Simulation summary

When Ta(NH)Cl₂* → Ta(NH)Cl* + Cl* on the N-terminated ε-TaN(101̄1) surface is calculated with harmonic transition-state theory on rev-vdW-DF2 (remark: this method missed its lab check on barriers; the barrier may be far too high, as the path may not begin at the reactant's lowest pose), the log10 k_fwd (s⁻¹) at 200 °C is 6.1, the log10 k_fwd (s⁻¹) at 300 °C is 7.3, the log10 k_fwd (s⁻¹) at 400 °C is 8.1 and the log10 of the reverse reaction rate per site in s⁻¹ at unit coverages and 300 °C is 6.0.
When the Hf–C complex (HfSi–CSi) in α-quartz SiO₂ in P3₂21 (charge +1, C1 symmetry, local vibrational mode: the 2nd highest of 2) is calculated with DFT-r2SCAN (remark: its lab check passed, but had no case like this), the ¹²C→¹³C isotope shift of the harmonic frequency for the defect's C atom is -38.9 1/cm.
When O diffusion along the coincidence interface of Cu(111) with bcc Ta(110) (14:10 interface supercell, azimuthal rotation 10.2°, misfit strain of 3.1% and -2.7% taken up by Ta) is calculated with RPBE (remark: the same calculation in r2SCAN missed its lab check; an idealized interface), the interstitial O Em ∥ [1̄01] is 1.53 eV and the interstitial O Em ∥ [12̄1] is 1.53 eV.
We ran HSE06 on r²SCAN geometries on an H atom (neighbours Zn at 1.70 Å (which has 3 O), Zn at 1.99 Å (3 O), In at 2.07 Å (5 O); nearest O at 2.62 and 2.73 Å) at an O vacancy holding one H (charge +1; as H on metal; the missing O was bonded to 1 In and 3 Zn; nearest metals Zn at 1.8 Å, Zn at 2.0 Å, In at 2.2 Å, Zn at 2.6 Å and Ga at 3.3 Å) in amorphous InGaZnO4 (remark: such values missed their lab check, which had only other elements; a learned potential made the glass) and found that its nuclear quadrupole coupling constant C_Q of ²H is -0.038 MHz and its ηQ is 0.64.
We ran DFT-PBEsol on the band of the rock of CH3 bonded to C (mixed with the skeletal bend at N bonded to two C and Hf; skeletal bend at Hf bonded to three N and O; the 3rd highest in wavenumber of 3 such; one mode per cell) at the reacting site after the step O-H* + Hf(NEtMe)4 → O-Hf(NEtMe)3* + HNEtMe on Si(100)-(2×1), with one OH and one H on each dimer, and every OH on the same side of the row (1.2 nm² cell) (remark: the product may have lower forms) and found that its harmonic frequency ω is 430 1/cm.
We ran B3LYP-D4/C-PCM on the third transition state in the aqueous cleavage of the Al-O bond of Al(OH)2(H2O)-OSi(OH)3 (a cluster model of a silicate of Al) by F⁻ (3 further explicit waters, etchant at 1 mol/L, a path on which the metal first binds the new group; at this point: Al-O breaks) and found that its aluminum–oxygen separation along the bond to the leaving group is 2.557 angstrom and its abs(ν_imag) is 68 1/cm.
When CF₃CO on CO-precovered Rh(111) (4.0 CO/nm²) (periodic surface cell of 1.01 square nanometres) is calculated with r²SCAN+rVV10//rev-vdW-DF2 (remark: the same calculation in rev-vdW-DF2 missed its lab check on clean surfaces; the slab's lower magnetic state isn't used), the formation energy w.r.t. H₂O(g) + CH₄(g) + HF(g) + H₂(g) is 3.78 eV and the adsorption energy relative to that on the clean surface (positive = destabilized) is 0.09 eV.
We ran ωB97X-D3(BJ) on the Al(CH₃)Cl₂···SiCl₃CH₃ product complex formed by gas-phase ligand exchange between Al(CH₃)₂Cl and SiCl₄ (total electron spin 0) and found that its interatomic distance R(Al-C) for the bond cleaved during the reaction is 3.84 angstrom, its Mayer bond order for the aluminum–carbon bond that undergoes cleavage in the reaction is 0.00, its interatomic distance R(Si-Cl) for the bond cleaved during the reaction is 3.75 angstrom, its Mayer bond order for the silicon–chlorine bond that undergoes cleavage in the reaction is 0.02, its d(Al–Cl) for the bond formed by the reaction is 2.12 angstrom and its bond order (Mayer) of the Al–Cl bond formed on going from reactants to products is 1.11.
When the reaction Hf(NEtMe)4 → C12H31HfN4* + H* (by C-H scission; Hf(NEtMe)4 = tetrakis(ethylmethylamido)hafnium) at a full inhibitor layer of pyridine (bound by pyridine → C5H4N* + ½ H2; 4.7 per nm²) on clean Cu(111) (at a gas pressure of 10 Pa, in a 1.48 nm² simulation cell) is calculated with transition-state theory on rev-vdW-DF2//r²SCAN+rVV10 (remark: not checked against measurements; a higher saddle may lie on the way; the inhibitors move aside, over an unknown barrier; with estimated vibrations), the Arrhenius Ea of the reaction from the adsorbed state at 250 °C is 2.71 eV, the log10 of the first-order rate constant for reaction of the adsorbed species, in s⁻¹, at 250 °C is -13.7, the log10 of the reverse rate constant in s⁻¹ at 250 °C is 9.1 and the log10 of the probability of reaction per gas-surface collision at 250 °C is -29.1.
We ran HSE06 (relaxed in HSE06) on a substitutional fluorine impurity (F_O) in an amorphous oxide of In and Zn in the atomic ratio 1:1 (O site originally coordinated by two Zn at 1.87 and 1.95 Å and one In at 2.03 Å) (remark: a learned potential made the glass; not checked against measurements; one site in one model) and found that its reaction energy for filling the oxygen vacancy with ½F₂ (charge state +2 → +1, Fermi level at the CBM, negative if favorable) is -4.06 eV.
We ran HSE06 on r²SCAN+rVV10 geometries on layered hexagonal (held flat) GaN with Sc on 33.3% of the cation sites (clamped to the wurtzite phase's (0001) plane at -1% biaxial strain, one quasi-random Ga32Sc16N48 cell) (remark: this method missed its lab check) and found that its theoretical energy gap (counting any defect levels) is 3.37 eV.
When a slab model of the antipolar orthorhombic Pbca HfO₂ (100) surface (free-standing, 6 cation layers) (Miller indices based on a 10.0 × 5.2 × 5.0 Å unit cell, replacement of 3 O with 2 N, 1 such per 26 Å² cell on each surface) is calculated with one-shot HSE06 on r²SCAN+rVV10 orbitals and geometries (remark: this method missed its lab check; the k-mesh can miss a band edge), the ionisation energy from the bulk band edge (mean of both faces) is 8.45 eV.
We ran r²SCAN with a full core hole on an O atom (neighbours Ga at 1.86 Å (which has 5 O), Ga at 1.90 Å (5 O), Ga at 1.92 Å (5 O)) in amorphous Ga₂O₃ (pristine structure from quench run 1, 1 eV line broadening, absolute energy scale set by the measured peak of ZnO) (remark: not checked against measurements; a learned potential made the glass) and found that its O K-edge XANES peak height (absolute cross section, peak 1 of 2) is 1.36 Mb and its absolute height of the 2nd of 2 peaks in the oxygen K-edge absorption spectrum is 0.90 Mb.
We ran rev-vdW-DF2 on r²SCAN+rVV10 geometries on Ir single atom on defective free-standing graphene with one C vacancy (remark: the same calculation in r2SCAN+rVV10 missed its lab check) and found that its binding energy at the most stable site, relative to the free atom (positive = bound) is 9.47 eV, its transition-state energy for penetration relative to the free atom is -6.03 eV, its most favourable site energy, adatom on the perfect sheet taken as zero is -7.96 eV and its saddle-point energy for permeation through the sheet, relative to an adatom on the pristine sheet is -4.52 eV.
When the gas-phase ligand exchange Pt(CH3)2(cod) + AlH3 → PtH(CH3)(cod) + AlH2(CH3) (cod: 1,5-cyclooctadiene) is calculated with transition-state theory with Eckart tunneling on ωB97M-V//ωB97X-D3(BJ) (remark: not checked against measurements; one step's saddle wasn't found in DFT; overstated, as the saddle lies below the reactants), the log₁₀[k∞(100 °C)/(cm³ molec⁻¹ s⁻¹)] is -9.4, the log₁₀[k∞(200 °C)/(cm³ molec⁻¹ s⁻¹)] is -9.4, the log₁₀[k∞(300 °C)/(cm³ molec⁻¹ s⁻¹)] is -9.8 and the log₁₀[k∞(400 °C)/(cm³ molec⁻¹ s⁻¹)] is -10.3.
We ran DFT-r2SCAN on a Zn atom (with a share of the trapped electrons; neighbours O at 1.93 and 2.04 Å; nearest metal Zn at 2.48 Å; 2.03 Å from the defect) at an O vacancy holding one H (charge -1; as H on metal; the missing O was bonded to 1 In and 3 Zn; nearest metals Zn at 1.9 Å, Zn at 2.0 Å, Zn at 2.1 Å, In at 2.1 Å and Zn at 3.0 Å) in amorphous oxide of In and Zn in the atomic ratio 1:3 (remark: not checked against measurements; a learned potential made the glass; it may ionize in a larger cell; metals trap two of the electrons, and in HSE06 such forms are almost never as stable as charge +1; without the cell's charged background, about 0.2 eV higher per unit of positive charge; with the core hole its sign may differ) and found that its ΔEB(Zn 1s, initial state) with respect to the pristine-film Zn average is 1.21 eV and its initial-state chemical shift of the Zn 1s XPS binding energy from the same atom's defect-free value is 1.14 eV.